Computed values

Q: What does PBEsol+DMFT give for RuPd<sub>2</sub>O<sub>6</sub> (P-31m)?
A: The maximum dynamically screened moment of a d shell in the paramagnetic state is 1.669 μ_B and the highest instantaneous on-site magnetic moment of the d electrons is 2.075 μ_B.

Task: estimate the PBEsol+DMFT result for Fe<sub>11</sub>Si<sub>5</sub> (Pm-3m).
Answer: maximum dynamically screened moment of a d shell in the paramagnetic state 2.373 μ_B and highest instantaneous on-site magnetic moment of the d electrons 2.628 μ_B

Task: estimate the PBEsol+DMFT result for V<sub>2</sub>W (Fd-3m).
Answer: maximum dynamically screened moment of a d shell in the paramagnetic state 0.068 μ_B and highest instantaneous on-site magnetic moment of the d electrons 1.832 μ_B

Task: estimate the PBEsol+DMFT result for L21 Co<sub>2</sub>FeAl.
Answer: maximum dynamically screened moment of a d shell in the paramagnetic state 2.561 μ_B and highest instantaneous on-site magnetic moment of the d electrons 2.774 μ_B

Q: What does PBEsol+DMFT give for the (001) surface of Ru2Ni (Cmcm) (6.3 Å film)?
A: The maximum dynamically screened moment of a d shell in the paramagnetic state is 0.231 μ_B, the highest instantaneous on-site magnetic moment of the d electrons is 1.626 μ_B and the m*/m<sub>band</sub> is 1.435.

Q: What does PBEsol+DMFT give for the MnAu<sub>2</sub>Ag<sub>6</sub>(001) surface (C2/m) (12.1 Å thick)?
A: The maximum dynamically screened moment of a d shell in the paramagnetic state is 3.831 μ_B and the highest instantaneous on-site magnetic moment of the d electrons is 3.903 μ_B.

Q: What does PBEsol+DMFT give for the L21 Zr<sub>2</sub>TiAl(110) surface (4.8 Å thick)?
A: The maximum dynamically screened moment of a d shell in the paramagnetic state is 0.629 μ_B, the highest instantaneous on-site magnetic moment of the d electrons is 1.730 μ_B and the m*/m<sub>band</sub> is 1.248.

Task: estimate the PBEsol+DMFT result for Al<sub>Ni</sub> (next to 9 Ni and 3 Pd) in Pt<sub>2</sub>PdNi<sub>4</sub> (R3m) (with 25% aluminum).
Answer: maximum dynamically screened moment of a d shell in the paramagnetic state 0.507 μ_B and highest instantaneous on-site magnetic moment of the d electrons 1.059 μ_B